Computed values

Task: estimate the r²SCAN+rVV10 result for the reaction B-O + HBr → B-Br + H-O of one molecule with one B-O bond in Si28B6P4O75 glass (a borophosphosilicate with Si, B and P in the atomic proportions 14:3:2) (at one 1.38 Å bond picked as typical, with the attacked B bonded to 3 O, and the leaving O to 1 B and 1 P at an angle of 142° to the bond, before the molecule comes) (remark: the glass is a bond-switching model).
Answer: QTAIM charge of the attacked B center 2.43 e and net Bader charge on the departing O -1.59 e